First-principles data

compound  space group  case  functional  remark  result
O2Si  C2  vanadium atom occupying a Si lattice site (site 4 of 4), 12.5% V  GGA-PBEsol  -  net spin moment of the cell 1 μB; largest spin moment on one atom 0.754 μB
scheelite-type YVO4  I41/a  Co substituting for V, 1 in 4  r²SCAN-L  -  net spin moment of the cell 4 μB; largest spin moment on one atom 2.246 μB
2H-Te2W  -  Sn_{Te} center, 1 in 16  r²SCAN+rVV10  doubtful  net spin moment of the cell 0.222 μB; largest spin moment on one atom 0.032 μB
IrMgNi2O6  R3  V_{Ni}⁰ center (site 2 of 2), 40-atom cell  r²SCAN  doubtful  net spin moment of the cell 5.998 μB; largest spin moment on one atom 1.245 μB
I2KTl  R-3m  Cd_{Tl} center, 1 in 7  DFT-LDA  -  net spin moment of the cell 1 μB; largest spin moment on one atom 0.636 μB
Br2Sn  P6_3/m  Br_{i}⁰ center, 36-atom cell  r²SCAN  -  net spin moment of the cell 1 μB; largest spin moment on one atom 0.219 μB
Fe5Si3  P63/mcm  Sb substituting for Fe (15-fold site), 1 in 20  HSE  doubtful  net spin moment of the cell 39.71 μB
MoVS3Se  P3m1  W substituting for V (next to 6 S), 1 in 6  r²SCAN+D3(BJ)  doubtful  net spin moment of the cell 4.491 μB
ScAlTa2O8  P2/m  neutral O vacancy (next to 2 Sc and 1 Ta), 24-atom cell  GGA-PBEsol  doubtful  net spin moment of the cell 0.386 μB; largest spin moment on one atom 0.043 μB
S3Ti  P2_1/m  Co_{Ti} center, 25% Co  r²SCAN+rVV10  -  net spin moment of the cell 1 μB; largest spin moment on one atom 0.887 μB
hcp Ni  P63/mmc  Sn substituting for Ni, 1 in 36  r²SCAN  doubtful  net spin moment of the cell 22.27 μB
AlLuO3  Imma  V_{Lu}⁰ center, 40-atom cell  r²SCAN+rVV10  -  net spin moment of the cell 3 μB; largest spin moment on one atom 0.704 μB